First-principles data

At the rev-vdW-DF2 level, Sr2TlN in Cmcm (anion: N) shows a hydrolysis reaction energy ΔE for NH3 generation of -3.58 eV per H₂O.